{"formula": "HfMn3Fe3Si6", "sg": "P2", "xc": "PET-OMat-S (machine-learned potential)", "remark": "not the ground state", "G_VRH [GPa]": 110.4, "Young's modulus (Voigt–Reuss–Hill average) [GPa]": 272.4, "Γ-point frequency of the computational cell's topmost phonon branch [1/cm]": 455.7, "νH": 0.233, "longitudinal wave velocity of the polycrystalline aggregate [km/s]": 6.773, "speed of sound (shear waves, polycrystal) [km/s]": 3.995}
{"formula": "zinc-blende InAs", "sg": "F-43m", "case": "Ge substituting for As, 25% Ge", "xc": "DFT (LDA)", "calculated ε(lowest unoccupied) − ε(highest occupied) [eV]": 0.000}
{"formula": "N1 Ti1 W1(112̄0) slab", "sg": "P3m1, trigonal", "case": "4.5 Å thin film", "xc": "DFT-PBE", "average nearest-neighbor distance ⟨dNN⟩ [Å]": 1.999, "height difference between the highest and lowest nuclei in the film [Å]": 2.967, "shortest interatomic distance [Å]": 1.926}
{"formula": "hexagonal close-packed nickel(101̄0) slab", "case": "4.2 Å thin film", "xc": "r2SCAN+rVV10", "remark": "doubtful: it includes the strain energy of another functional's geometry", "γ_surf [J m⁻²]": 2.5, "experiment": "Ni (Fm-3m): mean surface energy = 1.73 J/m²"}
{"formula": "Ga1 In1 S3(010) slab", "sg": "Cm, monoclinic", "case": "3.8 Å thin film", "xc": "PET-OMat-S (machine-learned potential)", "γ_surf [J m⁻²]": 0.3}
{"formula": "Hf1 N3 Zr2", "sg": "Immm, orthorhombic", "xc": "DFT-PBE", "bulk modulus B [GPa]": 255}
{"formula": "Al2 Co1 Rh1(110) slab", "sg": "P4/mmm, tetragonal", "case": "8.3 Å thin film", "xc": "WC", "electronic density of states near the Fermi level (within about 0.2 eV) [states/eV per atom]": 0.528, "spin polarisation near the Fermi level [%]": -17.89, "maximum atom-resolved spin moment [μ_B]": 0.396}
{"formula": "C5 Si6 Sn1", "sg": "P31m, trigonal", "xc": "DFT-r2SCAN", "hole effective mass (harmonic mean over directions) [m_e]": 0.474, "Γ-point frequency of the computational cell's topmost phonon branch [1/cm]": 873.7, "SiSn–SiC mixing energy (P6̄m2 endmembers as reference) [meV/atom]": 233.6}
{"formula": "C1 N2 Nb3", "sg": "Amm2, orthorhombic", "xc": "r2SCAN+SOC", "remark": "doubtful: it includes the strain energy of another functional's geometry", "E_form [eV/atom]": -1.0}
{"formula": "As4 La1 Sr2 Ta1", "sg": "C2/m, monoclinic", "xc": "PET-MAD-S 1.6 (machine-learned potential)", "V/N [A^3/atom]": 26}
{"formula": "w-indium nitride", "case": "Mg substituting for In, 1 in every 18 substituted", "xc": "DFT-PBE", "unit-cell edge length a [Å]": 3.571, "unit-cell edge length c [Å]": 5.772, "average nearest-neighbor distance at the 4-coordinate dopant site [Å]": 2.122, "relative variation of the volume per atom [%]": -0.959}
{"formula": "ordered Hf₀.₅Zr₀.₅Al₃(100) slab", "sg": "I4mm, tetragonal", "case": "9.9 Å thin film", "xc": "DFT-PBEsol", "electronic density of states near the Fermi level (within about 0.2 eV) [states/eV per atom]": 0.422}
{"formula": "Mg3 Se1 Te2", "sg": "Imm2, orthorhombic", "case": "Al substituting for Mg (next to 1 Se and 3 Te), 1 in every 15 substituted", "xc": "PET-OMat-S+D3(BJ) (machine-learned potential)", "substitutional energy [eV]": 1.6}
{"formula": "indium fluoride", "sg": "R3̄c, rhombohedral", "xc": "DFT-PBE", "unit-cell edge length a [Å]": 5.544, "unit-cell edge length c [Å]": 14.62, "experiment": "a = 5.419, c = 14.43 Å (VF3 type)"}
{"formula": "chalcopyrite AgInSe2", "sg": "I-42d", "case": "(110) surface, 12.9 Å film", "xc": "DFT-PBE", "remark": "doubtful: it includes the strain energy of another functional's geometry", "γ_surf [J m⁻²]": 0.3}
{"formula": "osbornite (titanium nitride)", "case": "(110) face, 4.5 Å thin film", "xc": "DFT-PBE", "remark": "doubtful: it includes the strain energy of another functional's geometry", "γ_surf [J m⁻²]": 2.8}
{"formula": "Bi3 Sb1 Te6", "sg": "Pm, monoclinic", "case": "atomically thin sheet, 2L", "xc": "HSE06@PBE", "calculated energy band gap [eV]": 0.8}
{"formula": "Bi1 Mn1 Sb1 Te4", "sg": "R3m, rhombohedral", "case": "atomically thin sheet, 1L", "xc": "MACE-MPA-0 (machine-learned potential)", "remark": "doubtful: it includes the strain energy of another functional's geometry", "E_form [eV/atom]": -0.2}
{"formula": "PdAu", "case": "(001) film, about 12 Å thick ({111} on the underlying cubic axes), with Ag for the outermost Pd", "xc": "DFT-PBEsol", "work function φ [eV]": 5.0}
{"formula": "rock-salt silver chloride(001) slab", "sg": "Fm3̄m, cubic", "case": "16.3 Å thin film", "xc": "r2SCAN+rVV10", "VBM depth below vacuum [eV]": 5.7, "experiment": "AgCl (Fm-3m): ionisation energy = 7.55 eV (UPS)"}
{"formula": "Ba2 H3 N1 O6", "sg": "P6̄2m, hexagonal", "xc": "MACE-MPA-0 (machine-learned potential)", "E_form [eV/atom]": -1.7}
{"formula": "Ag5 Au1 In2 O4", "sg": "Pm, monoclinic", "xc": "PW91", "remark": "doubtful: it includes the strain energy of another functional's geometry", "InAu₃O₂–InAg₃O₂ mixing energy (Pmma endmembers as reference) [meV/atom]": -13.59}
{"formula": "Co1 Fe2 Ni1(001) slab", "sg": "Cmcm, orthorhombic", "case": "4.0 Å thin film", "xc": "PET-OMat-S (machine-learned potential)", "γ_surf [J m⁻²]": 2.0}
{"formula": "C15 ScCo₂", "case": "neutral Co monovacancy, 24-atom host supercell", "xc": "DFT-PBE", "electronic density of states near the Fermi level (within about 0.4 eV) [states/eV per atom]": 1.120, "spin polarisation near the Fermi level [%]": -47.43, "maximum atom-resolved spin moment [μ_B]": 1.246}
{"formula": "Bi2 Ge1 Te4", "sg": "R3m, rhombohedral", "case": "atomically thin sheet, 2L", "xc": "DFT (LDA)", "energy of cleavage [J m⁻²]": 0.4}
{"formula": "Al1 In2 P2 Sb1", "sg": "Imm2, orthorhombic", "case": "neutral In-on-Al antisite defect, 30-atom host supercell", "xc": "HSE06@PBE", "calculated width of the largest electronic gap close to EF [eV]": 1.003, "calculated ε(lowest unoccupied) − ε(highest occupied) [eV]": 1.003}
{"formula": "Al4 N2 P1 Sb1", "sg": "Pm, monoclinic", "case": "neutral Al monovacancy (site 1 of 4), 32-atom host supercell", "xc": "DFT-PBEsol", "electronic density of states near the Fermi level (within about 0.4 eV) [states/eV per atom]": 0.158}
{"formula": "B2 Co1 Ni1(100) slab", "sg": "P2₁/m, monoclinic", "case": "3.7 Å thin film", "xc": "DFT-PBE", "work function φ [eV]": 4.9}
{"formula": "Al9 Ba3 Sr2", "sg": "R3m, rhombohedral", "xc": "LAK", "electronic density of states near the Fermi level (within about 0.4 eV) [states/eV per atom]": 0.401}
{"formula": "titanium monoxide", "case": "(112̄0)-oriented film, roughly 8 Å in thickness, outermost Ti sites occupied by Si", "xc": "DFT-PBE", "calculated energy band gap [eV]": 0.4}
{"formula": "In5 Sb3", "sg": "I4/mmm, tetragonal", "xc": "PET-OMAD-S (machine-learned potential)", "C44 [GPa]": 6.00, "Γ-point frequency of the computational cell's topmost phonon branch [1/cm]": 115.3, "νH": 0.406, "longitudinal wave velocity of the polycrystalline aggregate [km/s]": 2.832, "speed of sound (shear waves, polycrystal) [km/s]": 1.129, "Debye temperature derived from elastic moduli [K]": 128.3}
{"formula": "SnSiO4", "sg": "Cmmm", "case": "neutral Si vacancy, under +1.5% of biaxial strain in the (010) plane ({110} on the underlying tetragonal axes), 24-atom cell, from the pure elements", "xc": "DFT (LDA)", "remark": "doubtful: it includes the strain energy of another functional's geometry", "defect formation energy [eV]": 13.3}